r2SCAN meta-GGA predicts that a single palladium impurity atom in Ti<sub>8</sub>N<sub>5</sub> (#115) has a solution energy of Pd on the N site of 2.73 eV, a solution energy of Pd on the N site at saturation of 3.60 eV and a Pd_N defect relaxation volume ΔV<sub>rel</sub> of 19.0 Å^3.